Relaxed structures from a DFT study of interstitial H in amorphous In-W oxide (In:W = 5:1)

They can include metastable forms and reference structures, such as a clean host or a free molecule. Learned potentials proposed many of the starting structures, and made any amorphous part.

A periodic cell (In50O105W10), relaxed in r2SCAN:
165
Lattice="13.1703 0 0 0 13.1703 0 0 0 13.1703" pbc="T T T"
In 7.359 4.873 0.153
O 4.042 2.208 0.321
In 0.701 3.986 0.259
O 6.413 0.688 0.396
In 2.552 6.772 0.419
O 2.662 13.02 0.41
O 7.349 10.263 0.622
In 6.035 8.597 0.667
In 3.18 10.838 0.668
O 11.149 6.207 0.807
O 4.525 7.132 0.781
O 0.663 5.991 0.926
In 10.257 3.311 0.983
O 5.609 4.251 0.96
O 10.107 9.079 0.956
In 9.257 7.052 1.06
In 6.195 11.887 1.351
O 7.128 6.934 1.467
O 1.933 3.03 1.626
O 0.343 0.637 1.726
O 12.224 3.719 1.712
O 8.869 4.691 1.719
O 2.19 8.361 1.704
In 5.489 2.168 1.792
O 1.442 10.721 1.814
O 4.926 10.094 1.898
O 10.389 1.624 2.15
O 3.212 5.259 2.338
O 12.663 8.524 2.328
In 2.641 0.926 2.406
In 5.308 5.981 2.393
O 11.543 11.002 2.35
O 4.733 0.085 2.507
O 7.378 2.287 2.47
In 12.365 5.889 2.482
W 10.994 9.338 2.724
In 0.169 12.02 2.905
In 12.329 1.97 3.033
O 9.96 7.581 2.961
In 8.765 0.881 3.131
W 1.317 9.019 3.125
W 2.351 3.945 3.241
O 9.188 10.221 3.213
O 7.312 12.408 3.16
O 3.924 2.579 3.27
In 7.998 3.91 3.606
O 0.83 4.828 3.621
O 1.281 2.268 3.887
O 6.071 4.638 3.885
O 2.943 9.563 3.929
O 5.14 7.295 3.999
In 4.975 9.352 4.031
O 2.101 12.85 4.036
O 0.597 10.412 4.24
O 12.484 0.183 4.263
O 1.083 7.67 4.309
O 9.564 12.64 4.45
In 5.538 12.961 4.434
O 11.857 5.907 4.468
O 11.269 9.216 4.491
W 8.352 11.107 4.516
O 6.864 10.034 4.551
O 8.549 2.115 4.839
O 11.558 2.865 4.766
In 9.965 6.62 4.759
O 3.026 4.243 4.984
In 4.958 3.34 5.08
O 9.07 4.836 5.068
In 2.512 11.161 5.265
O 4.599 11.324 5.309
In 1.056 0.958 5.533
O 5.714 1.52 5.548
In 12.884 4.293 5.477
In 11.12 12.998 5.839
O 7.094 12.304 5.906
In 5.204 6.674 5.98
O 9.162 10.605 5.985
In 9.894 3.156 6.138
O 9.623 7.848 6.282
In 1.109 7.699 6.415
O 5.093 8.808 6.361
In 7.583 1.161 6.585
In 10.855 9.469 6.589
O 1.195 3.053 6.674
O 2.046 9.589 6.744
O 4.936 4.623 6.777
O 3.122 6.838 6.81
O 11.814 11.281 6.79
O 1.844 12.442 6.837
O 12.656 0.734 6.897
O 0.521 5.747 6.888
In 6.003 10.67 6.918
O 7.035 6.414 6.97
O 9.748 0.927 7.095
In 2.614 4.744 7.093
O 11.557 3.833 7.279
O 8.125 3.09 7.368
O 12.672 8.735 7.587
In 0.461 10.799 7.579
In 6.837 4.567 7.927
In 8.428 7.622 7.907
In 3.707 8.71 7.944
O 7.501 9.654 8.043
In 12.961 2.254 8.148
O 3.914 1.314 8.231
In 12.193 5.417 8.43
O 6.556 0.643 8.462
O 4.619 10.519 8.64
O 10.389 6.537 8.695
O 9.979 9.334 8.656
In 2.543 12.863 8.837
O 8.791 11.926 8.878
In 9.929 0.557 9.105
O 5.783 3.171 9.139
O 2.59 4.676 9.197
O 1.284 1.256 9.33
O 5.242 7.158 9.321
W 5.285 1.501 9.377
O 1.458 11.1 9.366
O 2.474 8.094 9.46
In 11.602 8.246 9.488
W 8.452 10.345 9.559
O 11.458 1.899 9.742
O 13.116 3.782 9.663
O 7.585 5.583 9.666
O 13.08 6.697 9.77
O 11.333 12.32 9.886
O 7.991 7.981 10.02
In 2.015 2.942 10.231
In 1.892 6.282 10.31
O 4.157 12.912 10.297
O 6.982 10.71 10.545
O 10.273 4.225 10.582
In 9.475 6.229 10.578
W 6.405 6.892 10.585
O 8.763 1.117 10.692
In 1.614 9.463 10.741
In 4.874 10.887 10.743
O 12.597 9.743 10.798
O 3.935 2.409 10.877
W 11.69 3.28 11.014
O 9.682 10.357 11.016
O 6.222 1.137 11.151
W 11.933 11.401 11.262
O 10.917 7.546 11.358
O 5.795 5.417 11.608
O 5.997 8.226 11.745
O 0.278 12.236 11.707
O 12.523 4.711 11.934
O 3.197 10.072 11.857
O 0.755 2.431 11.962
O 1.288 7.63 11.973
W 7.816 1.085 12.225
O 2.534 5.028 12.151
In 4.368 0.543 12.33
In 4.346 3.961 12.35
O 8.439 6.284 12.353
O 11.184 2.36 12.477
In 12.482 6.819 12.464
O 11.103 11.586 12.806
O 4.955 11.709 12.777
In 0.842 0.627 12.923
O 8.27 2.728 12.879
O 8.656 12.844 12.95
In 9.195 10.657 13.055

A periodic cell (HIn50O105W10, charge +1), relaxed in r2SCAN:
166
Lattice="13.1703 0 0 0 13.1703 0 0 0 13.1703" pbc="T T T"
O 7.481 0.349 0.123
In 7.547 4.508 0.168
In 0.877 4.005 0.277
O 2.572 13.066 0.323
O 4.335 2.165 0.364
In 2.613 6.756 0.39
O 7.373 10.321 0.484
In 6.045 8.665 0.696
In 3.226 10.91 0.654
O 11.09 6.013 0.794
O 4.54 7.237 0.838
O 5.644 4.454 0.949
O 0.68 6.016 0.907
O 10.189 8.874 0.948
In 10.449 3.388 0.991
In 9.196 6.905 1.2
In 6.271 11.954 1.283
O 1.999 2.965 1.722
O 12.373 3.702 1.742
O 7.156 7.206 1.712
O 0.38 0.649 1.775
O 8.907 4.697 1.841
O 2.184 8.218 1.806
O 1.517 10.672 1.815
O 4.961 10.178 1.871
O 10.441 1.653 2.14
In 5.431 2.558 2.054
O 7.428 2.275 2.242
O 11.653 10.898 2.232
In 2.749 0.904 2.28
O 4.877 0.163 2.38
O 3.308 5.194 2.372
In 5.396 6.044 2.385
O 12.703 8.412 2.353
In 12.388 5.906 2.478
W 11.056 9.278 2.724
In 0.216 12 2.871
In 8.793 0.867 3.033
O 10.079 7.504 3.016
In 12.33 1.952 3.072
O 9.256 10.19 3.129
O 7.369 12.399 3.091
W 1.361 8.989 3.17
W 2.341 3.993 3.307
O 3.803 2.469 3.43
In 8.006 3.816 3.603
O 0.917 5.026 3.579
O 5.974 4.307 3.684
O 2.991 9.531 3.948
In 5.011 9.292 4.029
O 2.175 12.945 3.991
O 1.048 2.526 4.1
O 5.194 7.213 4.092
O 0.655 10.452 4.246
O 12.53 0.134 4.258
In 5.568 12.938 4.342
O 11.83 5.722 4.45
O 1.06 7.721 4.413
O 6.894 10.024 4.401
W 8.394 11.067 4.435
O 9.584 12.611 4.403
O 11.339 9.27 4.48
O 8.504 2.054 4.78
O 11.471 2.792 4.802
In 9.974 6.48 4.775
O 3.028 4.284 5.041
In 4.897 3.283 5.184
O 8.915 4.8 5.157
In 2.531 11.185 5.235
O 4.617 11.338 5.262
In 12.928 4.167 5.445
In 1.072 0.956 5.52
O 5.724 1.466 5.52
O 7.126 12.244 5.84
In 11.139 12.996 5.804
O 9.158 10.497 5.906
In 9.87 3.11 6.139
In 5.202 6.717 6.106
O 9.776 7.737 6.306
O 5.098 8.851 6.353
In 7.584 1.081 6.542
In 1.107 7.708 6.505
In 10.89 9.45 6.563
O 1.227 3.068 6.781
O 4.972 4.636 6.788
O 2.047 9.615 6.758
O 11.783 11.285 6.808
O 1.822 12.439 6.803
O 12.658 0.747 6.882
O 0.499 5.74 6.882
O 3.13 6.858 6.883
In 5.986 10.716 6.908
O 9.746 0.91 7.057
In 2.553 4.784 7.136
O 7.045 6.412 7.123
O 11.542 3.829 7.271
O 8.129 2.995 7.4
O 12.659 8.738 7.64
In 0.442 10.8 7.572
In 6.84 4.488 7.869
In 8.532 7.609 7.904
In 3.698 8.773 7.975
O 7.518 9.642 8.027
O 3.841 1.294 8.187
In 12.936 2.255 8.158
O 6.48 0.516 8.37
In 12.156 5.419 8.413
O 9.951 9.283 8.627
O 4.654 10.556 8.633
O 10.304 6.466 8.828
O 8.819 11.99 8.787
In 2.454 12.873 8.816
In 9.963 0.617 9.077
O 5.782 3.059 9.081
O 2.606 4.721 9.239
O 5.234 7.427 9.209
W 5.242 1.397 9.309
O 1.225 1.259 9.371
O 1.383 11.124 9.387
O 2.415 8.143 9.464
In 11.572 8.232 9.548
W 8.467 10.417 9.454
O 11.423 1.957 9.73
O 13.109 3.798 9.668
O 13.039 6.688 9.778
O 11.323 12.326 9.847
O 7.385 5.285 9.882
O 7.956 7.739 10.018
In 2.031 2.956 10.199
O 4.068 12.877 10.23
In 1.874 6.316 10.336
H 7.094 4.528 10.432
O 7.027 10.742 10.476
W 6.225 7.083 10.599
In 9.425 6.196 10.746
In 4.913 10.931 10.743
O 8.813 1.048 10.76
O 10.279 4.203 10.831
In 1.587 9.511 10.776
O 3.909 2.347 10.864
O 12.52 9.78 10.861
O 9.693 10.302 10.925
O 6.131 0.934 11.058
W 11.774 3.288 11.065
W 11.782 11.42 11.28
O 5.367 5.741 11.438
O 10.89 7.545 11.434
O 5.884 8.465 11.699
O 3.211 10.162 11.847
O 0.089 12.244 11.84
O 6.66 3.229 11.86
W 7.677 1.577 12.016
O 0.94 2.469 11.983
O 12.627 4.703 11.961
O 1.292 7.649 11.98
In 4.17 0.598 12.217
O 2.615 4.986 12.226
In 4.537 3.911 12.269
O 11.523 2.238 12.501
O 8.277 6.229 12.468
In 12.471 6.785 12.515
O 10.772 11.697 12.732
O 4.989 11.883 12.769
In 0.662 0.702 12.941
O 8.825 2.78 12.903
In 9.244 10.261 12.972

A periodic cell (HIn50O105W10, charge +1), relaxed in HSE06:
166
Lattice="13.1703 0 0 0 13.1703 0 0 0 13.1703" pbc="T T T"
O 7.434 0.361 0.086
In 7.571 4.508 0.159
O 4.436 2.171 0.305
In 0.899 3.988 0.252
In 2.615 6.754 0.376
O 2.598 13.1 0.359
O 7.358 10.323 0.491
In 6.044 8.647 0.703
In 3.227 10.93 0.658
O 11.151 6.133 0.846
O 5.679 4.447 0.949
O 0.716 5.968 0.924
O 4.525 7.222 0.867
In 10.424 3.246 0.998
O 10.174 8.903 0.968
In 9.218 6.908 1.211
In 6.251 11.941 1.29
O 2.042 2.965 1.679
O 12.347 3.658 1.711
O 7.159 7.177 1.679
O 0.362 0.61 1.777
O 8.962 4.656 1.809
O 2.148 8.202 1.797
O 4.952 10.164 1.845
O 1.527 10.673 1.816
In 5.462 2.533 2.021
O 10.461 1.575 2.186
O 7.444 2.253 2.276
O 11.605 10.925 2.26
O 4.859 0.132 2.401
In 2.711 0.89 2.365
In 5.406 6.031 2.39
O 12.699 8.491 2.374
O 3.312 5.16 2.451
In 12.414 5.794 2.464
W 11.045 9.295 2.735
In 0.195 11.971 2.881
O 9.999 7.576 3.037
In 8.793 0.845 3.075
In 12.364 1.932 3.087
O 9.235 10.232 3.14
O 7.361 12.402 3.097
W 1.358 8.985 3.159
W 2.364 3.918 3.316
O 3.866 2.466 3.393
In 8.034 3.822 3.582
O 0.89 4.87 3.639
O 6.02 4.327 3.683
O 2.993 9.532 3.932
O 1.203 2.323 3.981
In 5 9.282 4.029
O 2.158 12.873 4.008
O 5.219 7.217 4.093
O 0.655 10.431 4.243
O 12.51 0.113 4.271
O 11.838 5.793 4.419
O 1.086 7.716 4.396
O 6.863 10.043 4.389
W 8.37 11.063 4.449
In 5.564 12.925 4.356
O 11.306 9.285 4.485
O 9.548 12.608 4.47
O 8.545 2.074 4.781
O 11.536 2.837 4.79
In 9.982 6.529 4.765
O 3.035 4.189 5.056
O 8.981 4.811 5.096
In 4.946 3.298 5.161
In 2.531 11.159 5.244
O 4.607 11.344 5.289
In 1.042 0.907 5.511
O 5.76 1.477 5.481
In 12.879 4.265 5.481
In 11.128 12.986 5.83
O 9.124 10.445 5.895
O 7.113 12.239 5.859
In 9.88 3.13 6.117
In 5.216 6.724 6.103
O 9.828 7.71 6.353
O 5.091 8.845 6.365
In 7.593 1.093 6.534
In 1.104 7.728 6.485
In 10.882 9.461 6.573
O 1.157 3.133 6.724
O 5.005 4.658 6.748
O 2.045 9.609 6.769
O 11.781 11.287 6.826
O 1.799 12.422 6.807
O 12.642 0.777 6.873
O 0.471 5.793 6.893
O 3.122 6.851 6.872
In 5.977 10.706 6.916
O 9.742 0.917 7.08
In 2.525 4.796 7.108
O 7.058 6.426 7.131
O 8.118 3.025 7.349
O 11.511 3.876 7.269
O 12.659 8.762 7.639
In 0.44 10.792 7.581
In 6.841 4.502 7.864
In 8.538 7.622 7.91
In 3.696 8.768 7.979
O 7.523 9.65 8.041
In 12.92 2.296 8.131
O 3.833 1.281 8.168
O 6.466 0.565 8.361
In 12.143 5.445 8.428
O 9.947 9.293 8.65
O 4.655 10.543 8.637
O 8.812 11.988 8.83
In 2.425 12.896 8.81
O 10.312 6.484 8.85
O 5.739 3.078 9.043
In 9.962 0.621 9.092
O 2.553 4.727 9.21
O 5.231 7.428 9.231
O 1.228 1.312 9.314
W 5.219 1.423 9.289
O 1.38 11.136 9.386
O 2.437 8.159 9.488
W 8.454 10.419 9.474
In 11.576 8.248 9.553
O 11.412 1.981 9.714
O 13.081 3.813 9.665
O 13.054 6.716 9.751
O 7.375 5.286 9.879
O 11.303 12.337 9.889
O 7.955 7.72 10.019
In 2.019 2.972 10.201
O 4.044 12.896 10.222
In 1.869 6.331 10.313
H 7.095 4.53 10.432
O 7.002 10.732 10.466
W 6.231 7.063 10.595
In 4.891 10.966 10.729
O 8.792 1.056 10.754
O 3.894 2.359 10.843
O 10.278 4.219 10.821
In 9.444 6.224 10.755
In 1.593 9.523 10.777
O 12.526 9.806 10.869
O 9.657 10.29 10.949
O 6.112 0.964 11.024
W 11.755 3.302 11.053
W 11.784 11.432 11.303
O 5.377 5.729 11.43
O 10.932 7.537 11.43
O 5.919 8.411 11.725
O 6.686 3.25 11.825
O 3.197 10.194 11.847
O 0.071 12.269 11.858
W 7.649 1.579 11.992
O 0.937 2.447 11.98
O 12.619 4.696 11.966
O 1.293 7.632 11.979
In 4.172 0.604 12.21
O 2.633 4.982 12.214
In 4.56 3.912 12.253
O 11.492 2.246 12.469
O 8.338 6.206 12.484
In 12.491 6.783 12.534
O 10.768 11.683 12.739
O 4.98 11.897 12.761
O 8.799 2.751 12.907
In 0.703 0.695 12.967
In 9.227 10.271 12.993

A periodic cell (HIn50O105W10, charge +1), relaxed in r2SCAN:
166
Lattice="13.1703 0 0 0 13.1703 0 0 0 13.1703" pbc="T T T"
O 7.537 0.275 0.149
In 7.522 4.492 0.138
In 0.843 4.005 0.295
O 2.533 13.038 0.298
In 2.585 6.77 0.419
O 4.21 2.106 0.505
O 7.346 10.283 0.481
In 3.216 10.899 0.647
In 6.041 8.624 0.729
O 11.07 5.972 0.773
O 4.537 7.186 0.829
O 0.648 6.029 0.907
O 10.178 8.86 0.943
In 10.445 3.404 0.975
O 5.625 4.444 0.982
In 9.191 6.882 1.184
In 6.265 11.924 1.295
O 7.161 7.168 1.729
O 0.371 0.673 1.763
O 1.96 2.992 1.757
O 12.357 3.71 1.756
O 8.876 4.685 1.815
O 2.199 8.239 1.819
O 1.505 10.674 1.806
O 4.951 10.156 1.873
O 10.428 1.672 2.135
In 5.436 2.545 2.113
In 2.768 0.928 2.231
O 7.432 2.261 2.23
O 11.653 10.892 2.224
O 12.706 8.413 2.346
O 4.889 0.152 2.392
O 3.315 5.194 2.381
In 5.389 6.03 2.414
In 12.361 5.917 2.482
W 11.053 9.276 2.715
In 0.219 12.019 2.851
In 8.796 0.856 3.026
O 10.119 7.465 2.994
In 12.315 1.959 3.072
O 9.246 10.166 3.125
O 7.374 12.385 3.093
W 1.347 9.004 3.174
W 2.336 4.015 3.329
O 3.782 2.473 3.463
In 8.012 3.804 3.595
O 0.929 5.071 3.567
O 5.974 4.283 3.702
In 4.999 9.294 4.044
O 2.981 9.548 3.951
O 2.17 12.97 3.961
O 1.006 2.581 4.141
O 5.176 7.214 4.101
O 12.53 0.141 4.246
O 0.65 10.473 4.237
In 5.574 12.941 4.35
O 1.048 7.742 4.422
O 6.889 10.024 4.414
W 8.396 11.061 4.43
O 9.594 12.599 4.388
O 11.829 5.688 4.455
O 11.334 9.268 4.47
O 8.5 2.043 4.776
O 11.459 2.759 4.825
In 9.98 6.475 4.771
O 3.031 4.312 5.065
O 8.931 4.789 5.135
In 4.89 3.294 5.226
In 2.53 11.21 5.219
O 4.615 11.344 5.258
In 1.075 0.966 5.505
O 5.715 1.47 5.527
In 12.93 4.144 5.452
O 7.131 12.254 5.841
In 11.138 13.009 5.797
O 9.166 10.499 5.9
In 9.864 3.111 6.144
In 5.202 6.72 6.119
O 9.813 7.732 6.299
O 5.086 8.859 6.348
In 7.579 1.096 6.541
In 1.107 7.714 6.513
In 10.9 9.459 6.564
O 2.043 9.633 6.748
O 1.238 3.066 6.811
O 4.987 4.638 6.84
O 11.801 11.292 6.786
O 1.853 12.468 6.795
O 12.672 0.733 6.874
O 0.505 5.739 6.882
O 3.132 6.868 6.905
In 5.997 10.717 6.891
O 7.086 6.417 7.023
O 9.733 0.891 7.07
In 2.554 4.789 7.157
O 11.545 3.818 7.28
O 8.123 3.012 7.391
O 12.673 8.749 7.647
In 0.448 10.819 7.576
In 6.888 4.532 7.923
In 8.557 7.579 7.884
In 3.689 8.811 7.966
O 7.517 9.642 7.989
In 12.932 2.233 8.161
O 3.856 1.42 8.27
O 6.48 0.608 8.389
In 12.174 5.408 8.412
O 9.963 9.287 8.606
O 4.64 10.609 8.606
O 10.322 6.467 8.811
In 2.482 12.898 8.796
O 8.761 11.942 8.866
In 9.926 0.577 9.088
O 5.843 3.141 9.231
O 5.346 7.515 9.172
O 2.606 4.726 9.265
O 1.225 1.246 9.384
W 5.272 1.468 9.377
O 1.414 11.134 9.379
O 2.45 8.149 9.477
In 11.563 8.231 9.544
W 8.425 10.338 9.482
O 11.428 1.908 9.737
O 13.113 3.775 9.668
O 7.521 5.588 9.722
O 13.041 6.685 9.78
O 11.297 12.29 9.835
O 8.009 8.02 10.018
In 2.047 2.941 10.191
O 4.055 12.919 10.231
In 1.874 6.329 10.339
W 6.426 7.072 10.458
O 6.973 10.641 10.513
H 5.856 4.718 10.63
In 9.451 6.116 10.716
In 4.887 10.997 10.715
O 8.781 1.05 10.752
O 10.295 4.145 10.821
In 1.589 9.52 10.771
O 12.519 9.766 10.861
O 9.698 10.273 10.933
O 3.909 2.368 10.951
O 6.126 0.875 11.089
W 11.796 3.241 11.062
O 5.464 5.43 11.172
W 11.74 11.393 11.279
O 10.874 7.507 11.418
O 5.96 8.146 11.796
O 3.235 10.149 11.834
O 0.04 12.234 11.836
O 0.956 2.475 11.987
O 12.618 4.683 11.959
O 1.29 7.651 11.979
W 7.682 1.533 12.066
O 6.546 3.07 12.078
In 4.154 0.6 12.248
O 2.603 5 12.28
In 4.422 3.869 12.447
O 8.272 6.2 12.425
O 11.56 2.197 12.51
In 12.458 6.766 12.499
O 10.737 11.691 12.735
O 4.976 11.889 12.782
In 0.619 0.699 12.921
O 8.843 2.772 12.875
In 9.219 10.244 12.972

A periodic cell (HIn50O105W10, charge +1), relaxed in HSE06:
166
Lattice="13.1703 0 0 0 13.1703 0 0 0 13.1703" pbc="T T T"
O 7.492 0.283 0.115
In 7.551 4.49 0.133
In 0.867 3.981 0.287
O 2.554 13.058 0.316
In 2.589 6.761 0.397
O 4.273 2.103 0.485
O 7.335 10.277 0.477
In 3.224 10.906 0.642
In 6.044 8.602 0.735
O 11.13 6.095 0.832
O 0.686 5.985 0.92
O 4.52 7.18 0.866
In 10.423 3.263 0.984
O 5.66 4.443 0.977
O 10.165 8.884 0.963
In 9.213 6.884 1.205
In 6.251 11.905 1.298
O 12.332 3.671 1.728
O 7.164 7.138 1.707
O 0.352 0.643 1.766
O 1.975 2.965 1.759
O 8.932 4.643 1.79
O 2.162 8.225 1.798
O 4.947 10.138 1.842
O 1.518 10.68 1.798
In 5.457 2.552 2.104
O 10.444 1.585 2.169
O 11.612 10.917 2.241
In 2.786 0.896 2.266
O 7.441 2.242 2.26
O 4.877 0.105 2.409
In 5.397 6.02 2.42
O 12.704 8.487 2.361
O 3.342 5.136 2.458
In 12.395 5.819 2.471
W 11.046 9.293 2.723
In 0.196 12.001 2.849
O 10.044 7.54 3.025
In 8.79 0.838 3.068
In 12.332 1.938 3.088
O 9.232 10.211 3.131
O 7.368 12.387 3.095
W 1.351 9.011 3.152
O 3.817 2.448 3.45
W 2.351 3.949 3.351
In 8.034 3.808 3.578
O 0.937 4.99 3.61
O 6.002 4.276 3.69
O 2.99 9.561 3.919
O 2.157 12.945 3.963
O 1.049 2.497 4.124
O 5.204 7.209 4.109
In 4.991 9.278 4.052
O 0.662 10.471 4.222
O 12.509 0.118 4.258
O 11.839 5.717 4.426
O 1.075 7.758 4.401
O 6.861 10.044 4.394
W 8.376 11.057 4.441
In 5.575 12.927 4.361
O 11.314 9.294 4.471
O 9.557 12.598 4.453
O 8.527 2.061 4.78
O 11.479 2.801 4.804
In 10.002 6.505 4.763
O 3.039 4.226 5.091
O 8.967 4.807 5.087
In 4.929 3.299 5.221
In 2.53 11.203 5.209
O 4.604 11.352 5.283
In 1.043 0.919 5.492
O 5.748 1.474 5.497
In 12.918 4.175 5.455
In 11.127 13.002 5.822
O 9.135 10.445 5.885
O 7.12 12.247 5.857
In 9.867 3.138 6.124
In 5.221 6.724 6.126
O 9.876 7.706 6.334
O 5.082 8.854 6.353
In 7.588 1.104 6.537
In 1.1 7.732 6.486
In 10.898 9.473 6.568
O 2.043 9.631 6.74
O 1.182 3.134 6.802
O 5.033 4.658 6.806
O 11.8 11.299 6.803
O 1.832 12.458 6.79
O 12.653 0.774 6.863
O 0.48 5.783 6.867
O 3.126 6.864 6.899
In 5.989 10.712 6.901
O 9.723 0.889 7.093
In 2.515 4.809 7.141
O 7.097 6.439 7.053
O 11.523 3.848 7.269
O 8.119 3.038 7.353
O 12.676 8.773 7.635
In 0.452 10.811 7.572
In 6.897 4.544 7.926
In 8.575 7.6 7.881
In 3.68 8.816 7.955
O 7.523 9.655 7.999
In 12.919 2.268 8.149
O 3.849 1.409 8.252
O 6.465 0.642 8.382
In 12.155 5.43 8.394
O 9.961 9.293 8.62
O 4.646 10.59 8.608
O 10.318 6.479 8.827
In 2.454 12.925 8.79
O 8.762 11.935 8.908
In 9.925 0.584 9.103
O 5.809 3.149 9.2
O 5.332 7.514 9.194
O 1.229 1.297 9.345
O 2.563 4.739 9.254
W 5.252 1.484 9.359
O 1.41 11.152 9.366
O 2.456 8.18 9.481
In 11.566 8.24 9.542
W 8.415 10.335 9.498
O 11.415 1.937 9.727
O 13.085 3.794 9.671
O 7.514 5.586 9.741
O 13.048 6.71 9.717
O 11.279 12.303 9.875
O 8 8.012 10.013
In 2.033 2.963 10.209
O 4.039 12.93 10.219
In 1.853 6.361 10.291
W 6.423 7.064 10.45
O 6.957 10.633 10.504
H 5.882 4.719 10.642
O 8.758 1.056 10.744
In 9.458 6.145 10.722
In 4.873 11.019 10.702
O 10.291 4.169 10.819
In 1.59 9.542 10.762
O 3.895 2.372 10.94
O 12.526 9.788 10.859
O 9.677 10.258 10.95
O 6.106 0.901 11.066
W 11.775 3.264 11.053
O 5.471 5.427 11.169
W 11.736 11.399 11.296
O 10.921 7.49 11.406
O 5.977 8.096 11.813
O 3.217 10.177 11.826
O 0.018 12.249 11.853
W 7.657 1.532 12.045
O 0.956 2.452 11.997
O 12.618 4.677 11.968
O 1.294 7.621 11.961
O 6.566 3.089 12.053
In 4.16 0.606 12.24
O 2.63 4.969 12.308
In 4.448 3.862 12.443
O 11.531 2.213 12.481
O 8.337 6.181 12.453
In 12.475 6.76 12.524
O 10.729 11.676 12.738
O 4.969 11.898 12.772
In 0.649 0.685 12.944
O 8.823 2.742 12.876
In 9.208 10.245 12.986

A periodic cell (HIn50O105W10, charge +1), relaxed in r2SCAN:
166
Lattice="13.1703 0 0 0 13.1703 0 0 0 13.1703" pbc="T T T"
O 7.387 0.383 0.132
In 7.507 4.53 0.143
O 4.313 2.165 0.183
In 0.861 3.981 0.289
In 2.569 6.791 0.401
O 2.648 13.012 0.417
O 7.393 10.242 0.5
In 6.028 8.598 0.623
In 3.213 10.842 0.727
O 11.063 5.903 0.82
O 4.538 7.15 0.787
O 0.655 6.009 0.922
O 10.23 8.818 0.946
In 10.47 3.491 1.006
O 5.624 4.402 1.016
In 9.176 6.881 1.207
In 6.298 11.863 1.302
O 2.104 3 1.668
O 7.128 7.184 1.712
O 0.383 0.612 1.775
O 12.418 3.683 1.757
O 8.845 4.699 1.821
O 2.229 8.285 1.79
O 1.472 10.659 1.842
In 5.409 2.376 1.924
O 4.965 10.121 1.874
O 10.445 1.737 2.149
O 7.386 2.271 2.284
O 11.665 10.856 2.251
O 4.863 0.163 2.362
In 2.63 0.923 2.421
O 3.257 5.254 2.419
In 5.385 6.04 2.425
O 12.709 8.357 2.388
In 12.416 5.913 2.51
W 11.053 9.243 2.74
In 0.201 11.967 2.913
In 8.812 0.88 2.999
O 10.05 7.487 3.011
In 12.361 1.946 3.067
O 9.269 10.179 3.108
O 7.384 12.405 3.057
W 1.365 8.974 3.191
W 2.39 3.958 3.31
O 3.909 2.513 3.393
In 7.98 3.832 3.6
O 0.872 4.845 3.656
O 6.032 4.484 3.832
O 1.273 2.276 3.931
In 5.013 9.297 4.043
O 2.989 9.554 3.963
O 2.151 12.833 4.034
O 5.124 7.234 4.099
O 12.515 0.128 4.267
O 0.626 10.38 4.271
In 5.581 12.948 4.332
O 1.132 7.653 4.399
O 6.902 10.034 4.361
W 8.403 11.07 4.412
O 9.598 12.614 4.363
O 11.858 5.84 4.483
O 11.314 9.217 4.5
O 8.557 2.059 4.751
O 11.582 2.808 4.817
In 9.96 6.524 4.799
O 3.057 4.237 5.052
O 9.024 4.771 5.089
In 4.971 3.324 5.199
In 2.547 11.159 5.293
O 4.634 11.362 5.288
In 1.051 0.935 5.545
O 5.75 1.477 5.512
In 12.892 4.278 5.497
O 7.152 12.253 5.783
In 11.122 12.966 5.811
O 9.173 10.511 5.881
In 9.895 3.114 6.115
In 5.211 6.706 6.103
O 9.711 7.751 6.336
O 5.107 8.869 6.356
In 7.624 1.095 6.482
In 1.11 7.721 6.497
In 10.867 9.432 6.596
O 1.179 3.08 6.713
O 2.049 9.617 6.785
O 11.777 11.265 6.807
O 1.79 12.425 6.831
O 12.635 0.727 6.904
O 4.941 4.617 6.883
O 0.5 5.768 6.929
O 3.127 6.868 6.877
In 6.002 10.741 6.92
O 7.079 6.359 6.995
O 9.746 0.903 7.056
In 2.568 4.789 7.121
O 8.117 3.021 7.345
O 11.52 3.874 7.278
O 12.667 8.728 7.645
In 0.424 10.79 7.598
In 8.47 7.565 7.939
In 6.854 4.504 7.979
In 3.71 8.775 7.977
O 7.517 9.667 8.002
O 3.957 1.053 8.139
In 12.892 2.277 8.128
O 6.606 0.252 8.311
In 12.141 5.46 8.437
O 9.978 9.28 8.625
O 4.652 10.564 8.673
O 10.303 6.489 8.835
O 8.886 11.901 8.837
In 2.429 12.874 8.844
O 5.886 2.814 8.987
In 9.914 0.573 9.082
O 5.252 7.44 9.101
W 5.385 1.132 9.237
O 2.534 4.758 9.224
O 1.249 1.328 9.325
O 1.36 11.143 9.414
O 2.437 8.188 9.501
W 8.459 10.33 9.491
In 11.549 8.242 9.585
O 11.341 1.989 9.695
O 13.037 3.797 9.665
O 7.413 5.64 9.726
O 13.022 6.702 9.828
O 11.326 12.371 9.916
H 4.356 3.304 9.952
O 7.983 8.031 10.047
In 1.882 3.045 10.241
In 1.873 6.37 10.343
O 4.05 12.901 10.299
W 6.236 7.061 10.491
O 7.04 10.767 10.504
O 8.749 1.081 10.737
O 3.943 2.762 10.651
In 9.328 6.256 10.713
In 1.55 9.533 10.809
In 4.93 10.773 10.796
O 10.176 4.245 10.857
O 12.502 9.777 10.872
O 6.09 0.905 11.04
W 11.652 3.304 11.039
O 9.746 10.288 10.951
W 11.742 11.407 11.323
O 5.323 5.768 11.358
O 10.853 7.52 11.464
O 5.857 8.472 11.628
O 6.601 3.177 11.929
O 3.173 10.152 11.896
O 0.078 12.185 11.897
W 7.67 1.622 12.046
O 12.619 4.65 11.951
O 1.252 7.661 12.002
O 1.072 2.401 12.067
O 2.566 5.024 12.228
In 4.268 0.454 12.286
In 4.497 4.045 12.365
O 11.476 2.275 12.479
O 8.24 6.255 12.476
In 12.434 6.731 12.508
O 10.742 11.694 12.781
O 5.038 11.757 12.786
O 8.83 2.768 12.932
In 0.773 0.611 12.957
In 9.258 10.188 12.976
